{"compound": "an isolated pair of neutral N and Pb atoms", "system": "lowest electronic state found, relative to the separate atoms", "method": "scalar-relativistic CCSD(T)", "remark": "not checked against measurements", "interaction energy at a separation of 0.3 Å [eV]": 3671.0, "interaction energy at a separation of 0.35 Å [eV]": 2479.3, "interaction energy at a separation of 0.4 Å [eV]": 1740.2, "interaction energy at a separation of 0.45 Å [eV]": 1258.2, "interaction energy at a separation of 0.5 Å [eV]": 927.0, "interaction energy at a separation of 0.6 Å [eV]": 520.0}
{"compound": "an isolated pair of neutral O and Ag atoms", "system": "lowest electronic state found, relative to the separate atoms", "method": "scalar-relativistic r²SCAN", "remark": "not checked against measurements", "interaction energy at a separation of 1.8 Å [eV]": -1.964}
{"compound": "isolated Ne⁰–P⁰ atom pair", "system": "lowest electronic state found, relative to the separate atoms", "method": "scalar-relativistic LDA", "remark": "not checked against measurements", "interaction energy at a separation of 0.35 Å [eV]": 991.2, "interaction energy at a separation of 0.4 Å [eV]": 713.9, "interaction energy at a separation of 0.45 Å [eV]": 535.3, "interaction energy at a separation of 0.5 Å [eV]": 416.1, "interaction energy at a separation of 0.6 Å [eV]": 257.3, "interaction energy at a separation of 0.7 Å [eV]": 147.5}
{"compound": "an isolated pair of neutral Zn and Hf atoms", "system": "lowest electronic state found, relative to the separate atoms", "method": "scalar-relativistic LDA", "remark": "not checked against measurements; lacks spin-orbit coupling, which matters here", "interaction energy at a separation of 1 Å [eV]": 153.8, "interaction energy at a separation of 1.1 Å [eV]": 96.37, "interaction energy at a separation of 1.2 Å [eV]": 61.06, "interaction energy at a separation of 1.3 Å [eV]": 39.12, "interaction energy at a separation of 1.4 Å [eV]": 25.41, "interaction energy at a separation of 1.5 Å [eV]": 16.70}
{"compound": "isolated S⁰–Ge⁰ atom pair", "system": "lowest electronic state found, relative to the separate atoms", "method": "scalar-relativistic PBE0", "remark": "not checked against measurements", "interaction energy at a separation of 1.8 Å [eV]": -4.759}
{"compound": "isolated N⁰–Se⁰ atom pair", "system": "lowest electronic state found, relative to the separate atoms", "method": "scalar-relativistic CCSD(T)", "remark": "not checked against measurements", "interaction energy at a separation of 0.4 Å [eV]": 955.6, "interaction energy at a separation of 0.45 Å [eV]": 683.7, "interaction energy at a separation of 0.5 Å [eV]": 501.3, "interaction energy at a separation of 0.7 Å [eV]": 174.7, "interaction energy at a separation of 0.8 Å [eV]": 106.9, "interaction energy at a separation of 0.9 Å [eV]": 62.72}
{"compound": "an isolated pair of neutral Br and Lu atoms", "system": "lowest electronic state found, relative to the separate atoms", "method": "scalar-relativistic ωB97M-V", "remark": "not checked against measurements", "interaction energy at a separation of 1.4 Å [eV]": 37.08, "interaction energy at a separation of 1.5 Å [eV]": 23.58, "interaction energy at a separation of 1.6 Å [eV]": 14.32, "interaction energy at a separation of 1.8 Å [eV]": 3.410, "interaction energy at a separation of 2 Å [eV]": -1.805, "interaction energy at a separation of 2.2 Å [eV]": -4.122}
{"compound": "an isolated pair of neutral Sn and Pt atoms", "system": "lowest electronic state found, relative to the separate atoms", "method": "scalar-relativistic MP2", "remark": "not checked against measurements; lacks spin-orbit coupling, which matters here", "interaction energy at a separation of 1.8 Å [eV]": 2.764, "interaction energy at a separation of 2 Å [eV]": -2.989, "interaction energy at a separation of 2.2 Å [eV]": -4.806}
{"compound": "isolated Li⁰–Pt⁰ atom pair", "system": "lowest electronic state found, relative to the separate atoms", "method": "scalar-relativistic r²SCAN", "remark": "not checked against measurements", "interaction energy at a separation of 0.125 Å [eV]": 9660.0, "interaction energy at a separation of 0.15 Å [eV]": 6859.6, "interaction energy at a separation of 0.2 Å [eV]": 3786.6, "interaction energy at a separation of 0.25 Å [eV]": 2313.0, "interaction energy at a separation of 0.3 Å [eV]": 1518.6, "interaction energy at a separation of 0.35 Å [eV]": 1039.2}
{"compound": "isolated Sn⁰–Pb⁰ atom pair", "system": "lowest electronic state found, relative to the separate atoms", "method": "scalar-relativistic LDA", "remark": "not checked against measurements; lacks spin-orbit coupling, which matters here", "interaction energy at a separation of 2 Å [eV]": 1.617, "interaction energy at a separation of 2.2 Å [eV]": -1.114, "interaction energy at a separation of 2.4 Å [eV]": -2.497}
{"compound": "isolated Nb⁰–Te⁰ atom pair", "system": "lowest electronic state found, relative to the separate atoms", "method": "scalar-relativistic LDA", "remark": "not checked against measurements", "interaction energy at a separation of 0.35 Å [eV]": 8333.6, "interaction energy at a separation of 0.4 Å [eV]": 5712.4, "interaction energy at a separation of 0.45 Å [eV]": 4091.8, "interaction energy at a separation of 0.5 Å [eV]": 3041.1, "interaction energy at a separation of 0.6 Å [eV]": 1751.4, "interaction energy at a separation of 0.7 Å [eV]": 1018.6}
{"compound": "isolated K⁰–Mn⁰ atom pair", "system": "lowest electronic state found, relative to the separate atoms", "method": "scalar-relativistic MP2", "remark": "not checked against measurements", "interaction energy at a separation of 1.1 Å [eV]": 46.71, "interaction energy at a separation of 1.2 Å [eV]": 30.91, "interaction energy at a separation of 1.3 Å [eV]": 20.84, "interaction energy at a separation of 1.4 Å [eV]": 14.71, "interaction energy at a separation of 1.5 Å [eV]": 10.45, "interaction energy at a separation of 1.6 Å [eV]": 7.984}
{"compound": "an isolated pair of neutral Ca and Os atoms", "system": "lowest electronic state found, relative to the separate atoms", "method": "scalar-relativistic CCSD(T)", "remark": "not checked against measurements; lacks spin-orbit coupling, which matters here; less sure, as one determinant describes the pair poorly", "interaction energy at a separation of 2 Å [eV]": 0.488}
{"compound": "an isolated pair of neutral Be and Se atoms", "system": "lowest electronic state found, relative to the separate atoms", "method": "scalar-relativistic r²SCAN", "remark": "not checked against measurements", "interaction energy at a separation of 1.4 Å [eV]": 1.619, "interaction energy at a separation of 1.5 Å [eV]": -0.684, "interaction energy at a separation of 1.6 Å [eV]": -2.074}
{"compound": "isolated Se⁰–Hf⁰ atom pair", "system": "lowest electronic state found, relative to the separate atoms", "method": "scalar-relativistic LDA", "remark": "not checked against measurements", "interaction energy at a separation of 0.35 Å [eV]": 8411.8, "interaction energy at a separation of 0.4 Å [eV]": 5702.2, "interaction energy at a separation of 0.45 Å [eV]": 4004.5, "interaction energy at a separation of 0.5 Å [eV]": 2880.0, "interaction energy at a separation of 0.6 Å [eV]": 1518.8, "interaction energy at a separation of 0.7 Å [eV]": 835.2}
{"compound": "an isolated pair of neutral H and Pd atoms", "system": "lowest electronic state found, relative to the separate atoms", "method": "scalar-relativistic LDA", "remark": "not checked against measurements", "interaction energy at a separation of 0.05 Å [eV]": 8671.0, "interaction energy at a separation of 0.07 Å [eV]": 5417.4, "interaction energy at a separation of 0.1 Å [eV]": 3155.5, "interaction energy at a separation of 0.125 Å [eV]": 2180.3, "interaction energy at a separation of 0.15 Å [eV]": 1581.0, "interaction energy at a separation of 0.2 Å [eV]": 927.6}
{"compound": "isolated Cs⁰–Tl⁰ atom pair", "system": "lowest electronic state found, relative to the separate atoms", "method": "scalar-relativistic PBE0", "remark": "not checked against measurements; lacks spin-orbit coupling, which matters here", "interaction energy at a separation of 1.2 Å [eV]": 163.4, "interaction energy at a separation of 1.3 Å [eV]": 110.2, "interaction energy at a separation of 1.4 Å [eV]": 75.63, "interaction energy at a separation of 1.5 Å [eV]": 52.64, "interaction energy at a separation of 1.6 Å [eV]": 37.03, "interaction energy at a separation of 1.8 Å [eV]": 18.69}
{"compound": "an isolated pair of neutral F and In atoms", "system": "lowest electronic state found, relative to the separate atoms", "method": "scalar-relativistic MP2", "remark": "not checked against measurements", "interaction energy at a separation of 0.5 Å [eV]": 885.5, "interaction energy at a separation of 0.6 Å [eV]": 494.0, "interaction energy at a separation of 0.7 Å [eV]": 290.1, "interaction energy at a separation of 0.8 Å [eV]": 177.4, "interaction energy at a separation of 0.9 Å [eV]": 111.6, "interaction energy at a separation of 1 Å [eV]": 70.59}
{"compound": "isolated B⁰–Sb⁰ atom pair", "system": "lowest electronic state found, relative to the separate atoms", "method": "scalar-relativistic r²SCAN", "remark": "not checked against measurements", "interaction energy at a separation of 0.125 Å [eV]": 11575.2, "interaction energy at a separation of 0.15 Å [eV]": 8438.4, "interaction energy at a separation of 0.2 Å [eV]": 4963.8, "interaction energy at a separation of 0.25 Å [eV]": 3117.0, "interaction energy at a separation of 0.3 Å [eV]": 2049.9, "interaction energy at a separation of 0.35 Å [eV]": 1412.6}
{"compound": "isolated Co⁰–Xe⁰ atom pair", "system": "lowest electronic state found, relative to the separate atoms", "method": "scalar-relativistic PBE0", "remark": "not checked against measurements", "interaction energy at a separation of 1.3 Å [eV]": 43.19, "interaction energy at a separation of 1.4 Å [eV]": 28.21, "interaction energy at a separation of 1.5 Å [eV]": 18.49, "interaction energy at a separation of 1.6 Å [eV]": 12.14, "interaction energy at a separation of 1.8 Å [eV]": 5.350, "interaction energy at a separation of 2 Å [eV]": 2.541}
{"compound": "isolated Fe⁰–Rh⁰ atom pair", "system": "lowest electronic state found, relative to the separate atoms", "method": "scalar-relativistic ωB97M-V", "remark": "not checked against measurements", "interaction energy at a separation of 1.2 Å [eV]": 37.79, "interaction energy at a separation of 1.3 Å [eV]": 22.36, "interaction energy at a separation of 1.4 Å [eV]": 13.37, "interaction energy at a separation of 1.5 Å [eV]": 7.288, "interaction energy at a separation of 1.6 Å [eV]": 3.573, "interaction energy at a separation of 1.8 Å [eV]": -0.240}
{"compound": "isolated In⁰–La⁰ atom pair", "system": "lowest electronic state found, relative to the separate atoms", "method": "scalar-relativistic MP2", "remark": "not checked against measurements", "interaction energy at a separation of 1 Å [eV]": 299.3, "interaction energy at a separation of 1.1 Å [eV]": 194.0, "interaction energy at a separation of 1.2 Å [eV]": 129.5, "interaction energy at a separation of 1.3 Å [eV]": 88.61, "interaction energy at a separation of 1.4 Å [eV]": 61.47, "interaction energy at a separation of 1.5 Å [eV]": 42.77}
{"compound": "isolated Ti⁰–Ba⁰ atom pair", "system": "lowest electronic state found, relative to the separate atoms", "method": "scalar-relativistic ωB97M-V", "remark": "not checked against measurements", "interaction energy at a separation of 1.3 Å [eV]": 53.28, "interaction energy at a separation of 1.4 Å [eV]": 36.02, "interaction energy at a separation of 1.5 Å [eV]": 24.43, "interaction energy at a separation of 1.6 Å [eV]": 16.54, "interaction energy at a separation of 1.8 Å [eV]": 7.478, "interaction energy at a separation of 2 Å [eV]": 3.172}
{"compound": "isolated Al⁰–Si⁰ atom pair", "system": "lowest electronic state found, relative to the separate atoms", "method": "scalar-relativistic LDA", "remark": "not checked against measurements", "interaction energy at a separation of 0.9 Å [eV]": 70.41, "interaction energy at a separation of 1 Å [eV]": 47.73, "interaction energy at a separation of 1.1 Å [eV]": 33.19, "interaction energy at a separation of 1.2 Å [eV]": 23.30, "interaction energy at a separation of 1.3 Å [eV]": 16.03, "interaction energy at a separation of 1.4 Å [eV]": 10.44}